DFT results

sublimation Cu(O2CtBu)(s) → Cu(O2CtBu)(g), chain structure, P-1, Z = 10 (primitive cell) / r²SCAN-D4//rev-vdW-DF2 (remark: the same calculation in rev-vdW-DF2 missed its lab check on differences between like compounds) / vibrationless sublimation energy Δ_subE at 0 K 295.7 kJ/mol / ΔH_sub(298 K) estimated as ΔE_static − 2RT 290.7 kJ/mol / D4 vdW part of the vibrationless sublimation energy 36.6 kJ/mol
Ta4Cl16F4 sublimation, molecular crystal, space group I-4, Z = 1 in the primitive cell / r²SCAN+rVV10//rev-vdW-DF2 (remark: the same calculation in rev-vdW-DF2 missed its lab check on differences between like compounds) / vibrationless sublimation energy Δ_subE at 0 K 148.0 kJ/mol / ΔH_sub(298 K) 143.0 kJ/mol
solid In(C5H10NOS)(Et)2 (C5H10NOS has SMILES CCN(CC)C(=O)[S-]), molecules joined by long bonds, space group P21/c, 4 formula units per primitive cell / r²SCAN-D4//rev-vdW-DF2 (remark: the same calculation in rev-vdW-DF2 missed its lab check on differences between like compounds) / vibrationless sublimation energy Δ_subE at 0 K 122.4 kJ/mol / ΔH_sub(298 K) 118.1 kJ/mol / D4 vdW part of the vibrationless sublimation energy 64.9 kJ/mol
solid Cr(C8H10)(CO)3 (C8H10 has SMILES Cc1cccc(C)c1), molecular crystal, space group P21/m, Z = 2 in the primitive cell / PBE0-D4//rev-vdW-DF2 (remark: the same calculation in rev-vdW-DF2 missed its lab check on differences between like compounds) / vibrationless sublimation energy Δ_subE at 0 K 101.0 kJ/mol / ΔH_sub(298 K) 95.0 kJ/mol / D4 vdW part of the vibrationless sublimation energy 89.0 kJ/mol
solid Ga(CH2SiMe3)3 (CH2SiMe3 has SMILES C[Si](C)(C)[CH2-]), molecular crystal, space group P-1, Z = 2 in the primitive cell, hypothetical structure based on the In analogue / r²SCAN+rVV10//rev-vdW-DF2 (remark: the same calculation in rev-vdW-DF2 missed its lab check on differences between like compounds) / vibrationless sublimation energy Δ_subE at 0 K 107.8 kJ/mol / ΔH_sub(298 K) estimated as ΔE_static − 2RT 102.8 kJ/mol
solid Zn(Me)2, molecular crystal, space group P21/c, Z = 4 in the primitive cell / rev-vdW-DF2 (remark: this method missed its lab check on differences between like compounds; this functional's sublimation energies depend on the pseudopotentials) / vibrationless sublimation energy Δ_subE at 0 K 41.7 kJ/mol / ΔH_sub(298 K) 36.4 kJ/mol / energy required to separate the crystal into isolated molecules frozen at their crystal geometry 42.1 kJ/mol / energy change upon gas-phase geometry optimization of a molecule extracted from the crystal -0.4 kJ/mol
sublimation 1/2 In2(C7H17N2O)2(Me)4(s) → InC9H23N2O(g) (C7H17N2O has SMILES CN(C)CC([O-])CN(C)C), molecular crystal, space group P-1, 1 formula unit per primitive cell, an ordered model of a disordered crystal / PBE0-D4//rev-vdW-DF2 (remark: the same calculation in rev-vdW-DF2 missed its lab check on differences between like compounds) / vibrationless sublimation energy Δ_subE at 0 K 148.2 kJ/mol / ΔH_sub(298 K) 143.7 kJ/mol
the sublimation 1/2 Al2(NEt2)2(tBu)2H2(s) → AlC8H20N(g), molecular crystal, space group P21/c, 2 formula units per primitive cell, hypothetical packing copied from the Ga analogue / r²SCAN+rVV10//rev-vdW-DF2 (remark: the same calculation in rev-vdW-DF2 missed its lab check on differences between like compounds) / vibrationless sublimation energy Δ_subE at 0 K 187.0 kJ/mol / ΔH_sub(298 K) estimated as ΔE_static − 2RT 182.0 kJ/mol
sublimation 1/2 Al2(C6H12NO)2(Me)4(s) → AlC8H18NO(g) (C6H12NO has SMILES CC([O-])=NC(C)(C)C), molecular crystal, space group C2 / r²SCAN-D4//rev-vdW-DF2 (remark: the same calculation in rev-vdW-DF2 missed its lab check on differences between like compounds) / vibrationless sublimation energy Δ_subE at 0 K 97.0 kJ/mol / ΔH_sub(298 K) 92.0 kJ/mol
solid Cu(C9H15N2)2 (C9H15N2 has SMILES CCN=C(C)C=C1CCC[N-]1), molecular crystal, space group C2/c, 2 formula units per primitive cell / rev-vdW-DF2 (remark: this method missed its lab check on differences between like compounds; this functional's sublimation energies depend on the pseudopotentials) / vibrationless sublimation energy Δ_subE at 0 K 140.0 kJ/mol / ΔH_sub(298 K) 136.3 kJ/mol / energy required to separate the crystal into isolated molecules frozen at their crystal geometry 142.1 kJ/mol / energy change upon gas-phase geometry optimization of a molecule extracted from the crystal -2.1 kJ/mol
sublimation Al2(tBu)4(CH5N2)2(s) → Al2(tBu)4(CH5N2)2(g) (CH5N2 has SMILES C[N-]N), type: molecular crystal, space group: P21/c, Z (primitive): 2, model: ordered (actual crystal disordered) / r²SCAN-D4//rev-vdW-DF2 (remark: the same calculation in rev-vdW-DF2 missed its lab check on differences between like compounds) / vibrationless sublimation energy Δ_subE at 0 K 116.1 kJ/mol / ΔH_sub(298 K) estimated as ΔE_static − 2RT 111.1 kJ/mol / D4 vdW part of the vibrationless sublimation energy 80.8 kJ/mol
solid Al2(C12H18N2O2)(Me)4 (C12H18N2O2 has SMILES CC([O-])=CC(C)=NCCN=C(C)C=C(C)[O-]), molecular crystal, space group P-1, Z = 1 in the primitive cell / r²SCAN-D4//rev-vdW-DF2 (remark: the same calculation in rev-vdW-DF2 missed its lab check on differences between like compounds) / vibrationless sublimation energy Δ_subE at 0 K 150.4 kJ/mol / ΔH_sub(298 K) 145.3 kJ/mol / D4 vdW part of the vibrationless sublimation energy 89.4 kJ/mol
sublimation Cu2(C12H30N5Si2)2(s) → Cu2(C12H30N5Si2)2(g) (C12H30N5Si2 has SMILES CN(C)C(=N[Si](C)(C)C)N=C([N-][Si](C)(C)C)N(C)C), molecular crystal, space group C2/c, Z = 2 in the primitive cell / PBE0-D4//rev-vdW-DF2 (remark: the same calculation in rev-vdW-DF2 missed its lab check on differences between like compounds) / vibrationless sublimation energy Δ_subE at 0 K 153.3 kJ/mol / ΔH_sub(298 K) estimated as ΔE_static − 2RT 148.3 kJ/mol / D4 vdW part of the vibrationless sublimation energy 180.0 kJ/mol
solid Mo(C10H9)(allyl)(CO)2 (C10H9 has SMILES Cc1cc2cccc[c-]2c1), molecular crystal, space group P21/c, Z = 4 in the primitive cell / PBE0-D4//rev-vdW-DF2 (remark: the same calculation in rev-vdW-DF2 missed its lab check on differences between like compounds) / vibrationless sublimation energy Δ_subE at 0 K 102.0 kJ/mol / ΔH_sub(298 K) estimated as ΔE_static − 2RT 97.1 kJ/mol / D4 vdW part of the vibrationless sublimation energy 107.3 kJ/mol
sublimation Ga2(C2H7N2)2(Me)4(s) → Ga2(C2H7N2)2(Me)4(g) (C2H7N2 has SMILES CN(C)[NH-]), molecular crystal, space group P-1, Z = 1 in the primitive cell / PBE0-D4//rev-vdW-DF2 (remark: the same calculation in rev-vdW-DF2 missed its lab check on differences between like compounds) / vibrationless sublimation energy Δ_subE at 0 K 95.2 kJ/mol / ΔH_sub(298 K) 89.7 kJ/mol / D4 vdW part of the vibrationless sublimation energy 99.2 kJ/mol
sublimation In2(mmp)2(Me)4(s) → In2(mmp)2(Me)4(g), molecular crystal, space group P21/c, Z = 2 in the primitive cell / PBE0-D4//rev-vdW-DF2 (remark: the same calculation in rev-vdW-DF2 missed its lab check on differences between like compounds) / vibrationless sublimation energy Δ_subE at 0 K 106.1 kJ/mol / ΔH_sub(298 K) estimated as ΔE_static − 2RT 101.2 kJ/mol / D4 vdW part of the vibrationless sublimation energy 118.5 kJ/mol
the sublimation W4Cl16S4(s) → W4Cl16S4(g), molecular crystal, space group P21/c, 2 formula units per primitive cell / r²SCAN-D4//rev-vdW-DF2 (remark: the same calculation in rev-vdW-DF2 missed its lab check on differences between like compounds) / vibrationless sublimation energy Δ_subE at 0 K 220.4 kJ/mol / ΔH_sub(298 K) 215.0 kJ/mol / D4 vdW part of the vibrationless sublimation energy 147.2 kJ/mol
solid Ti(C12H24N3)2Cl2 (C12H24N3 has SMILES CC(C)N=C([N-]C(C)C)N1CCCCC1), molecular crystal, space group P-1, 2 formula units per primitive cell / PBE0-D4//rev-vdW-DF2 (remark: the same calculation in rev-vdW-DF2 missed its lab check on differences between like compounds) / vibrationless sublimation energy Δ_subE at 0 K 144.6 kJ/mol / ΔH_sub(298 K) estimated as ΔE_static − 2RT 139.6 kJ/mol / D4 vdW part of the vibrationless sublimation energy 156.8 kJ/mol
SiH3I(s), molecular crystal, space group P21/c, Z = 4 in the primitive cell / rev-vdW-DF2 (remark: this method missed its lab check on differences between like compounds; this functional's sublimation energies depend on the pseudopotentials) / vibrationless sublimation energy Δ_subE at 0 K 48.3 kJ/mol / ΔH_sub(298 K) 43.6 kJ/mol / energy required to separate the crystal into isolated molecules frozen at their crystal geometry 49.9 kJ/mol / energy change upon gas-phase geometry optimization of a molecule extracted from the crystal -1.7 kJ/mol
solid Hf(C5Me5)(iPr-famd)Cl2, molecular crystal, space group P212121, 4 formula units per primitive cell, hypothetical packing copied from the Zr analogue, an ordered model of a disordered crystal / r²SCAN+rVV10//rev-vdW-DF2 (remark: the same calculation in rev-vdW-DF2 missed its lab check on differences between like compounds) / vibrationless sublimation energy Δ_subE at 0 K 137.0 kJ/mol / ΔH_sub(298 K) estimated as ΔE_static − 2RT 132.0 kJ/mol
the sublimation Cu4(hmds)4(s) → Cu4(hmds)4(g), molecular crystal, space group P2/c, 2 formula units per primitive cell / r²SCAN-D4//rev-vdW-DF2 (remark: the same calculation in rev-vdW-DF2 missed its lab check on differences between like compounds) / vibrationless sublimation energy Δ_subE at 0 K 164.9 kJ/mol / ΔH_sub(298 K) estimated as ΔE_static − 2RT 160.0 kJ/mol / D4 vdW part of the vibrationless sublimation energy 127.7 kJ/mol
solid Co(C8H12P)(C8H12) (C8H12P has SMILES Cc1[p-]c(C)c(C)c1C, C8H12 has SMILES CC1=C(C)C(C)=C1C), molecular crystal, space group P21/c, 4 formula units per primitive cell / rev-vdW-DF2 (remark: this method missed its lab check on differences between like compounds; this functional's sublimation energies depend on the pseudopotentials) / vibrationless sublimation energy Δ_subE at 0 K 111.0 kJ/mol / ΔH_sub(298 K) estimated as ΔE_static − 2RT 106.1 kJ/mol / energy required to separate the crystal into isolated molecules frozen at their crystal geometry 113.2 kJ/mol / energy change upon gas-phase geometry optimization of a molecule extracted from the crystal -2.1 kJ/mol
solid Ti(dme)Cl4, molecular crystal, space group I-42d, 4 formula units per primitive cell / r²SCAN-D4//rev-vdW-DF2 (remark: the same calculation in rev-vdW-DF2 missed its lab check on differences between like compounds) / vibrationless sublimation energy Δ_subE at 0 K 109.2 kJ/mol / ΔH_sub(298 K) estimated as ΔE_static − 2RT 104.3 kJ/mol / D4 vdW part of the vibrationless sublimation energy 46.8 kJ/mol
AsCl3(s), molecular crystal, P212121, Z = 4 (primitive cell) / r²SCAN-D4//rev-vdW-DF2 (remark: the same calculation in rev-vdW-DF2 missed its lab check on differences between like compounds) / vibrationless sublimation energy Δ_subE at 0 K 52.7 kJ/mol / ΔH_sub(298 K) 47.8 kJ/mol / D4 vdW part of the vibrationless sublimation energy 28.7 kJ/mol
sublimation In2(CH2SiMe3)4(OiPr)2(s) → In2(CH2SiMe3)4(OiPr)2(g) (CH2SiMe3 has SMILES C[Si](C)(C)[CH2-]), molecular crystal, space group P-1, Z = 2 in the primitive cell / r²SCAN+rVV10//rev-vdW-DF2 (remark: the same calculation in rev-vdW-DF2 missed its lab check on differences between like compounds) / vibrationless sublimation energy Δ_subE at 0 K 160.4 kJ/mol / ΔH_sub(298 K) estimated as ΔE_static − 2RT 155.4 kJ/mol
sublimation 1/2 Ru2(C5H4Me)2(CO)4(s) → RuC8H7O2(g), molecular crystal, space group P21/c, Z = 2 in the primitive cell / r²SCAN+rVV10//rev-vdW-DF2 (remark: the same calculation in rev-vdW-DF2 missed its lab check on differences between like compounds) / vibrationless sublimation energy Δ_subE at 0 K 197.3 kJ/mol / ΔH_sub(298 K) estimated as ΔE_static − 2RT 192.3 kJ/mol
solid Co(C5H5)2, molecular crystal, space group P21/c, 2 formula units per primitive cell, hypothetical packing copied from the Fe analogue / PBE0-D4//rev-vdW-DF2 (remark: the same calculation in rev-vdW-DF2 missed its lab check on differences between like compounds) / vibrationless sublimation energy Δ_subE at 0 K 74.1 kJ/mol / ΔH_sub(298 K) 68.6 kJ/mol / D4 vdW part of the vibrationless sublimation energy 79.7 kJ/mol
solid Al2(C8H20N3)H5 (C8H20N3 has SMILES CN(C)CC[N-]CCN(C)C), molecular crystal, P212121, Z = 4 (primitive cell) / rev-vdW-DF2 (remark: this method missed its lab check on differences between like compounds; this functional's sublimation energies depend on the pseudopotentials) / vibrationless sublimation energy Δ_subE at 0 K 117.5 kJ/mol / ΔH_sub(298 K) estimated as ΔE_static − 2RT 112.6 kJ/mol / energy required to separate the crystal into isolated molecules frozen at their crystal geometry 124.7 kJ/mol / energy change upon gas-phase geometry optimization of a molecule extracted from the crystal -7.1 kJ/mol
solid Nb(acac)(OMe)4, molecular crystal, space group Pbca, 8 formula units per primitive cell, hypothetical packing copied from the Ta analogue / PBE0-D4//rev-vdW-DF2 (remark: the same calculation in rev-vdW-DF2 missed its lab check on differences between like compounds) / vibrationless sublimation energy Δ_subE at 0 K 107.8 kJ/mol / ΔH_sub(298 K) estimated as ΔE_static − 2RT 102.9 kJ/mol / D4 vdW part of the vibrationless sublimation energy 105.0 kJ/mol
solid Ti(C18H15As)Cl4 (C18H15As has SMILES c1ccc([As](c2ccccc2)c2ccccc2)cc1), molecular crystal, space group P21/c, 4 formula units per primitive cell / PBE0-D4//rev-vdW-DF2 (remark: the same calculation in rev-vdW-DF2 missed its lab check on differences between like compounds) / vibrationless sublimation energy Δ_subE at 0 K 148.3 kJ/mol / ΔH_sub(298 K) estimated as ΔE_static − 2RT 143.3 kJ/mol / D4 vdW part of the vibrationless sublimation energy 158.7 kJ/mol
solid C10H24Cl2N6Si (SMILES CN(C)C(=N[Si](Cl)(Cl)N=C(N(C)C)N(C)C)N(C)C), molecular crystal, space group P21/c, Z = 4 in the primitive cell, hypothetical structure based on the Ge analogue / r²SCAN+rVV10//rev-vdW-DF2 (remark: the same calculation in rev-vdW-DF2 missed its lab check on differences between like compounds) / vibrationless sublimation energy Δ_subE at 0 K 141.9 kJ/mol / ΔH_sub(298 K) estimated as ΔE_static − 2RT 137.0 kJ/mol
1/4 Ir4F20(s) → IrF5(g), molecular crystal, space group P21/c, Z = 2 in the primitive cell, hypothetical structure based on the Rh analogue / rev-vdW-DF2 (remark: this method missed its lab check on differences between like compounds; this functional's sublimation energies depend on the pseudopotentials) / vibrationless sublimation energy Δ_subE at 0 K 165.3 kJ/mol / ΔH_sub(298 K) 159.9 kJ/mol